1. ZrO2/SiO2 gate stack on Si(001), O atom (bonded to 1 Si at 1.60 Å and 2 Zr at 2.09 to 2.25 Å; 0.2 Å into the amorphous ZrO2 from the SiO2/ZrO2 interface nearest the channel's lower face) in a stack: PBEsol ΔSCF on HSE06 geometries (remark: atoms' shifts narrowly missed their lab check; one small model of the interface; includes this model's interface dipole) core-level O 1s binding-energy shift (relative to the mean line inside the amorphous SiO2 on the channel's upper face) -0.67 eV, initial-state part of the O 1s shift (relative to the mean line inside the amorphous SiO2 on the channel's upper face) -0.07 eV, final-state (screening) part of the O 1s shift (relative to the mean line inside the amorphous SiO2 on the channel's upper face) -0.60 eV
2. HfO2/InAs(001) stack (In-terminated substrate), O atom (bonded to 4 Hf at 2.11 to 2.24 Å; 3.3 Å into the amorphous HfO2 from the interface) in a stack: PBEsol ΔSCF on HSE06 geometries (remark: atoms' shifts narrowly missed their lab check; one small model of the interface) core-level O 1s binding-energy shift (relative to the mean line inside the amorphous HfO2) 0.02 eV, initial-state part of the O 1s shift (relative to the mean line inside the amorphous HfO2) 0.09 eV, final-state (screening) part of the O 1s shift (relative to the mean line inside the amorphous HfO2) -0.07 eV
3. o-Hf0.5Zr0.5O2(100) on a-SiO2, O atom (bonded to 1 Si at 1.61 Å and 1 Zr at 2.06 Å with an angle of 122°; 2.5 Å from the defect's centre; 0.5 Å into the amorphous SiO2 from the interface) at an O vacancy (charge -2; 1.8 Å into the orthorhombic Hf0.5Zr0.5O2 from the interface) in a stack: r2SCAN ΔSCF on HSE06 geometries (remark: atoms' shifts narrowly missed their lab check; one small model of the interface; the alloy is an ordered stand-in) core-level O 1s binding-energy shift (relative to the same atom without the defect) -0.46 eV
4. low-density a-InGaZnO4 (ρ = 5.53 g/cm³), hydroxyl's O at interstitial H (charge +1): r2SCAN ΔSCF (remark: a learned potential made the glass; without the cell's charged background, about 0.2 eV higher per unit of positive charge; some sites aren't minima in HSE06; some sites include a lasting rearrangement of the glass) core-level O 1s binding-energy shift (relative to its element's mean in the defect-free film, mean over 32 sites) 1.58 eV, core-level O 1s binding-energy shift (relative to its element's mean in the defect-free film, lowest of 32 sites) 0.62 eV, core-level O 1s binding-energy shift (relative to its element's mean in the defect-free film, highest of 32 sites) 2.58 eV, core-level O 1s binding-energy shift (relative to its element's mean in the defect-free film, mean over the 5 sites where it's bonded to 1 Ga and 2 Zn) 2.15 eV, core-level O 1s binding-energy shift (relative to its element's mean in the defect-free film, mean over the 4 sites where it's bonded to 2 In) 1.26 eV, core-level O 1s binding-energy shift (relative to its element's mean in the defect-free film, mean over the 5 sites where it's bonded to 2 In and 1 Zn) 1.38 eV
5. amorphous In-Ga-Zn oxide (In:Ga:Zn = 3:1:1), O atom (neighbours In at 2.07 Å (which has 5 O), In at 2.11 Å (5 O), In at 2.12 Å (5 O)), defect-free, quenched sample 2: LAK ΔSCF on r2SCAN geometries (remark: not checked against measurements; a learned potential made the glass) core-level O 1s binding-energy shift (relative to its element's mean in the defect-free film) -0.42 eV
6. amorphous mixed oxide of indium, gallium and zinc in the atomic proportions 2:1:1, hydroxyl's O at interstitial H (charge -1; with two electrons trapped on metals): HSE06 ΔSCF on r2SCAN geometries (remark: a learned potential made the glass; without the cell's charged background, about 0.2 eV higher per unit of positive charge; most sites may ionize in a larger cell; some sites aren't minima in HSE06; most sites include a lasting rearrangement of the glass; most sites are probably less stable than at charge +1) core-level O 1s binding-energy shift (relative to its element's mean in the defect-free film, mean over 27 sites) 1.13 eV, core-level O 1s binding-energy shift (relative to its element's mean in the defect-free film, lowest of 27 sites) 0.00 eV, core-level O 1s binding-energy shift (relative to its element's mean in the defect-free film, highest of 27 sites) 2.52 eV, core-level O 1s binding-energy shift (relative to its element's mean in the defect-free film, mean over the 5 sites where it's bonded to 2 In and 1 Zn) 1.11 eV, core-level O 1s binding-energy shift (relative to its element's mean in the defect-free film, mean over the 6 sites where it's bonded to 3 In) 1.19 eV, core-level O 1s binding-energy shift (relative to its element's mean in the defect-free film, mean over the 4 sites where it's bonded to 1 In and 1 Ga) 1.01 eV
7. Al2O3 on Ge(001), O atom (bonded to 3 Al at 1.75 to 2.17 Å; 5.4 Å into the amorphous Al2O3 from the interface) in a stack: r2SCAN ΔSCF on HSE06 geometries (remark: atoms' shifts narrowly missed their lab check; one small model of the interface) core-level O 1s binding-energy shift (relative to the mean line inside the amorphous Al2O3) -0.53 eV
8. α-cristobalite SiO2(101) with 4.9 single silanols per nm², O atom (in C3H8AlO2; bonded to H and Al) of the adsorbed product of the step O-AlMe(OiPr)* + H2O → O-Al(OH)(OiPr)* + CH4 (earlier: AlMe2(OiPr) monomer binds at O-H and loses Me as CH4), coverage 0.61 per nm²: r2SCAN ΔSCF on r2SCAN+rVV10 geometries (remark: not checked against measurements; the product may have lower forms) core-level O 1s binding-energy shift (relative to O bonded to 2 H in gaseous H2O) -2.63 eV, initial-state part of the O 1s shift (relative to O bonded to 2 H in gaseous H2O) -0.82 eV, final-state (screening) part of the O 1s shift (relative to O bonded to 2 H in gaseous H2O) -1.81 eV
9. amorphous Al2O3 layer between (001)-oriented TaN electrodes with an additional 4.8 oxygen atoms per square nanometre, O atom (bonded to 2 Al at 1.74 to 1.79 Å and 1 Ta at 2.09 Å; 1.9 Å into the amorphous Al2O3 from the electrode's outer plane) in a stack: PBEsol ΔSCF on r2SCAN geometries (remark: atoms' shifts narrowly missed their lab check; one small model of the interface; the stack has a lower, rebuilt form; the shift's zero is unsure by a few tenths of an eV) core-level O 1s binding-energy shift (relative to the mean line 3 to 5.5 Å from the metal in the amorphous Al2O3) -0.40 eV, initial-state part of the O 1s shift (relative to the mean line 3 to 5.5 Å from the metal in the amorphous Al2O3) 0.15 eV, final-state (screening) part of the O 1s shift (relative to the mean line 3 to 5.5 Å from the metal in the amorphous Al2O3) -0.55 eV
10. amorphous mixed oxide of indium, gallium and zinc in the atomic proportions 3:1:2, O atom (of those within 4 Å) whose 1s level changes most at an O vacancy holding one H (charge -1; with two electrons trapped on metals): r2SCAN ΔSCF (remark: not checked against measurements; a learned potential made the glass; without the cell's charged background, about 0.2 eV higher per unit of positive charge; most sites may ionize in a larger cell; some sites include a lasting rearrangement of the glass; most sites are probably less stable than at charge +1) core-level O 1s binding-energy shift (relative to its element's mean in the defect-free film, mean over 10 sites) -0.41 eV, core-level O 1s binding-energy shift (relative to its element's mean in the defect-free film, lowest of 10 sites) -0.89 eV, core-level O 1s binding-energy shift (relative to its element's mean in the defect-free film, highest of 10 sites) 0.68 eV
11. fluorinated hexagonal La2O3(0001), with 15.0 F per nm², surface O atom (bonded to 3 La; 2.8 Å below the surface's top heavy atom; one of 2 alike): HSE06 ΔSCF on r2SCAN+rVV10 geometries (remark: its lab check passed, but had no case like this; one of several forms of this termination; the surface is metastable, as it has a lower form; the substrate's O line converged slowly; a little less sure, as it converged slowly) core-level O 1s binding-energy shift (relative to the substrate's own line) -0.36 eV
12. Al2O3 on In-terminated InAs(001), O atom (bonded to 4 Al at 1.78 to 2.28 Å; 3.1 Å into the amorphous Al2O3 from the interface) in a stack: PBEsol ΔSCF on HSE06 geometries (remark: atoms' shifts narrowly missed their lab check; one small model of the interface) core-level O 1s binding-energy shift (relative to the mean line inside the amorphous Al2O3) -0.50 eV, initial-state part of the O 1s shift (relative to the mean line inside the amorphous Al2O3) -0.31 eV, final-state (screening) part of the O 1s shift (relative to the mean line inside the amorphous Al2O3) -0.19 eV
13. amorphous indium-zinc oxide (1:3 In:Zn), O atom (of a hydroxyl; neighbours Zn at 1.95 Å (which has 4 O), Zn at 1.98 Å (4 O), In at 2.28 Å (4 O); H at 1.030 Å; 1.03 Å from the defect) at interstitial H (charge -1; as a hydroxyl; nearest metals Zn at 2.3 Å, Zn at 2.3 Å, Zn at 2.4 Å, Zn at 2.5 Å and Zn at 2.7 Å): r2SCAN ΔSCF (remark: a learned potential made the glass; it may ionize in a larger cell; metals trap two of the electrons, and in HSE06 such forms are almost never as stable as charge +1; includes a lasting rearrangement of the glass; without the cell's charged background, about 0.2 eV higher per unit of positive charge) core-level O 1s binding-energy shift (relative to its element's mean in the defect-free film) 0.57 eV
14. amorphous mixed oxide of indium, gallium and zinc in the atomic proportions 1:1:4, O atom (of those within 4 Å) whose 1s level changes most at an O vacancy (charge +2): HSE06 ΔSCF on r2SCAN geometries (remark: not checked against measurements; a learned potential made the glass; without the cell's charged background, about 0.2 eV higher per unit of positive charge; some sites include a lasting rearrangement of the glass) core-level O 1s binding-energy shift (relative to its element's mean in the defect-free film, mean over 16 sites) 0.38 eV, core-level O 1s binding-energy shift (relative to its element's mean in the defect-free film, lowest of 16 sites) -0.74 eV, core-level O 1s binding-energy shift (relative to its element's mean in the defect-free film, highest of 16 sites) 1.33 eV, core-level O 1s binding-energy shift (relative to its element's mean in the defect-free film, mean over the 4 sites where it's bonded to 1 In, 1 Ga and 1 Zn) 0.36 eV, core-level O 1s binding-energy shift (relative to its element's mean in the defect-free film, mean over the 3 sites where it's bonded to 4 Zn) 0.46 eV
15. amorphous Ga-Zn oxide (Ga:Zn = 1:5), O atom (of a hydroxyl; neighbours Zn at 2.05 Å (which has 4 O), Zn at 2.06 Å (3 O), Zn at 2.22 Å (4 O); H at 0.975 Å; 0.98 Å from the defect) at an O vacancy holding two H (charge +2; as one H on metal and a hydroxyl; the missing O was bonded to 4 Zn; nearest metals Zn at 2.1 Å, Zn at 2.2 Å, Zn at 2.3 Å, Zn at 2.8 Å and Zn at 3.7 Å): r2SCAN ΔSCF (remark: a learned potential made the glass; without the cell's charged background, about 0.2 eV higher per unit of positive charge) core-level O 1s binding-energy shift (relative to its element's mean in the defect-free film) 1.56 eV
16. hafnon (HfSiO4), v_O-v_Hf complex, charge -2, atom: O with 1 Si at 1.58 Å and 1 Hf at 2.06 Å, 2.2 Å from the defect: PBEsol ΔSCF on r2SCAN geometries (remark: such values missed their lab check) core-level O 1s binding-energy shift (relative to the perfect crystal) -1.90 eV
17. amorphous In3GaZn2O8 capped with amorphous Al2O3, O atom (bonded to 3 Al at 1.79 to 1.82 Å; 2.4 Å from the defect's centre; 5.0 Å into the amorphous Al2O3 from the interface) at an O vacancy (charge +2; 4.2 Å into the amorphous Al2O3 from the interface) in a stack: PBEsol ΔSCF on HSE06 geometries (remark: atoms' shifts narrowly missed their lab check; one small model of the interface; includes a wider rearrangement of the stack; includes this model's interface dipole) core-level O 1s binding-energy shift (relative to the mean line inside the amorphous In3GaZn2O8 without the defect) 1.90 eV, initial-state part of the O 1s shift (relative to the mean line inside the amorphous In3GaZn2O8 without the defect) 0.40 eV, final-state (screening) part of the O 1s shift (relative to the mean line inside the amorphous In3GaZn2O8 without the defect) 1.50 eV
18. amorphous InGaZnO4 capped with amorphous SiO2, O atom (bonded to 1 Si at 1.67 Å, 1 Ga at 1.87 Å and 1 In at 2.45 Å; at the interface) in a stack: HSE06 ΔSCF (remark: atoms' shifts narrowly missed their lab check; one small model of the interface) core-level O 1s binding-energy shift (relative to the mean line inside the amorphous InGaZnO4) 1.46 eV
19. monoclinic ZrO2 in P2_1/c, substitutional vanadium on the Zr site, charge +1, atom: O with 3 Zr at 2.06 to 2.14 Å, 2.8 Å from the defect: PBEsol ΔSCF on r2SCAN geometries (remark: such values missed their lab check) core-level O 1s binding-energy shift (relative to the same site in the perfect crystal) -0.39 eV, core-level O 1s binding-energy shift (relative to the mean over O's sites in the perfect crystal) -0.17 eV
20. amorphous mixed oxide of indium, gallium and zinc in the atomic proportions 3:2:1, hydroxyl's O at interstitial H (charge +1): r2SCAN ΔSCF (remark: a learned potential made the glass; without the cell's charged background, about 0.2 eV higher per unit of positive charge; some sites include a lasting rearrangement of the glass) core-level O 1s binding-energy shift (relative to its element's mean in the defect-free film, mean over 8 sites) 1.38 eV, core-level O 1s binding-energy shift (relative to its element's mean in the defect-free film, lowest of 8 sites) 1.11 eV, core-level O 1s binding-energy shift (relative to its element's mean in the defect-free film, highest of 8 sites) 1.94 eV
21. Ga2O3 in the amorphous phase, O atom (of those within 4 Å) whose 1s level changes most at an O vacancy (charge +2): HSE06 ΔSCF on r2SCAN geometries (remark: not checked against measurements; a learned potential made the glass; without the cell's charged background, about 0.2 eV higher per unit of positive charge; some sites aren't minima in HSE06; some sites include a lasting rearrangement of the glass) core-level O 1s binding-energy shift (relative to its element's mean in the defect-free film, mean over 16 sites) 0.43 eV, core-level O 1s binding-energy shift (relative to its element's mean in the defect-free film, lowest of 16 sites) 0.01 eV, core-level O 1s binding-energy shift (relative to its element's mean in the defect-free film, highest of 16 sites) 0.83 eV
22. bare (0001)-oriented ruthenium surface, O atom (bonded to C, and to Ru of the surface; one of 3 alike) of intact adsorbed tricarbonyl(2,3-dimethylbutadiene)ruthenium, 0.99 nm⁻² coverage: RPBE ΔSCF on r2SCAN+rVV10 geometries (remark: not checked against measurements; at best metastable, as a reacted form is lower) core-level O 1s binding-energy shift (relative to O bonded to C in gaseous Ru(dmbd)(CO)3, after adding the adsorbate-free surface's work function) -3.22 eV
23. cassiterite (SnO2), v_O-Al_Sn complex, charge +1, atom: O with 1 Al at 1.77 Å and 2 Sn at 2.05 Å, 1.8 Å from the defect: r2SCAN ΔSCF (remark: such values missed their lab check) core-level O 1s binding-energy shift (relative to the perfect crystal) 0.26 eV, initial-state part of the O 1s shift (relative to the perfect crystal) -0.07 eV, final-state (screening) part of the O 1s shift (relative to the perfect crystal) 0.33 eV
24. a-Al2O3 (7.2 OH/nm²), O atom (bonded to C and Ti, and to Al of the surface) of intact adsorbed Ti(OMe)4, 0.90 nm⁻² coverage: PBEsol ΔSCF on r2SCAN+rVV10 geometries (remark: not checked against measurements; one small patch, and a learned potential made the glass; the surface is metastable, as it has a lower form) core-level O 1s binding-energy shift (relative to O bonded to C and Ti in gaseous Ti(OMe)4) 0.63 eV
25. Si(100)-(2×1):Cl with Cl–Si–Si–Cl dimers, O atom (in C2HF3O2; bonded to C, and to Si of the surface) of reacted CF3COOH (inserted into a surface Si-Si bond), 0.85 nm⁻² coverage: PBEsol ΔSCF on r2SCAN+rVV10 geometries (remark: not checked against measurements; other products may be lower) core-level O 1s binding-energy shift (relative to O bonded to C in gaseous CF3COOH) -1.87 eV
26. monoclinic HfO2 in P2_1/c, O_i-Sn_Hf complex, charge 0, on the O site with 3 Hf at 2.04 to 2.14 Å, atom: O with 1 O at 1.49 Å and 3 Hf at 2.17 to 2.88 Å, part of the defect: r2SCAN ΔSCF (remark: such values missed their lab check) core-level O 1s binding-energy shift (relative to the mean over O's sites in the perfect crystal) 1.88 eV, initial-state part of the O 1s shift (relative to the mean over O's sites in the perfect crystal) 1.88 eV, final-state (screening) part of the O 1s shift (relative to the mean over O's sites in the perfect crystal) 0.00 eV
27. monoclinic HfO2(010) between TiN(001) electrodes, O atom (bonded to 3 Hf at 2.07 to 2.16 Å; 2.0 Å from the defect's centre; 3.6 Å into the monoclinic HfO2(010) from the electrode's outer plane) at an O vacancy (2.0 Å into the monoclinic HfO2(010) from the electrode's outer plane) in a stack: PBEsol ΔSCF on r2SCAN geometries (remark: atoms' shifts narrowly missed their lab check; one small model of the interface; the stack has a lower, rebuilt form) core-level O 1s binding-energy shift (relative to the same atom without the defect) 0.75 eV, initial-state part of the O 1s shift (relative to the same atom without the defect) 0.99 eV, final-state (screening) part of the O 1s shift (relative to the same atom without the defect) -0.24 eV
28. bare CoSi2(111), ending in a Si-Co-Si trilayer, O atom (bonded to H and C; donating an H bond to O) of intact adsorbed hexafluoroacetylacetone (enol), coverage 0.91 per nm²: RPBE ΔSCF on r2SCAN+rVV10 geometries (remark: not checked against measurements) core-level O 1s binding-energy shift (relative to O bonded to H and C in gaseous Hhfac, after adding the adsorbate-free surface's work function) -3.04 eV
29. bare (110)-oriented tungsten surface, O atom (in C8H8O2Ru; bonded to C, and to W of the surface; one of 2 alike) of reacted tricarbonyl(1,3-cyclohexadiene)ruthenium (split into C8H8O2Ru (on W) and CO (on W)), 0.88 nm⁻² coverage: r2SCAN ΔSCF on r2SCAN+rVV10 geometries (remark: not checked against measurements; other products may be lower) core-level O 1s binding-energy shift (relative to O bonded to C in gaseous Ru(chd)(CO)3, after adding the adsorbate-free surface's work function) -3.57 eV, initial-state part of the O 1s shift (relative to O bonded to C in gaseous Ru(chd)(CO)3, after adding the adsorbate-free surface's work function) -0.44 eV, final-state (screening) part of the O 1s shift (relative to O bonded to C in gaseous Ru(chd)(CO)3, after adding the adsorbate-free surface's work function) -3.13 eV
30. bare Mo(110), O atom (in ClMoO; bonded to Mo, and to 3 Mo of the surface) of reacted MoOCl4 (split into ClMoO (on Mo) and 3 × Cl (on Mo)), coverage 0.89 per nm²: RPBE ΔSCF on r2SCAN+rVV10 geometries (remark: not checked against measurements; other products may be lower) core-level O 1s binding-energy shift (relative to O bonded to Mo in gaseous MoOCl4, after adding the adsorbate-free surface's work function) -3.61 eV
31. amorphous In-Ga-Zn oxide (In:Ga:Zn = 5:1:6), O atom (neighbours Zn at 1.95 Å (which has 4 O), Zn at 2.03 Å (4 O), Zn at 2.08 Å (3 O), In at 2.21 Å (5 O); 2.55 Å from the defect) at interstitial H (charge -1; as H on metal; nearest metals Zn at 1.7 Å, Zn at 1.8 Å, Zn at 2.7 Å, Zn at 3.1 Å and Zn at 3.2 Å): LAK ΔSCF on r2SCAN geometries (remark: not checked against measurements; a learned potential made the glass; usually not the lowest form at this charge; without the cell's charged background, about 0.2 eV higher per unit of positive charge) core-level O 1s binding-energy shift (relative to its element's mean in the defect-free film) -0.33 eV
32. bixbyite In2O3, Ga_In-C_O complex, charge +2, on the In site with 6 O at 2.13 to 2.23 Å, atom: O with 1 C at 1.28 Å and 2 In at 2.26 to 2.40 Å, 1.3 Å from the defect: r2SCAN ΔSCF (remark: such values missed their lab check; less sure, as charge may have moved towards the hole) core-level O 1s binding-energy shift (relative to the perfect crystal) 3.08 eV, final-state (screening) part of the O 1s shift (relative to the perfect crystal) 0.35 eV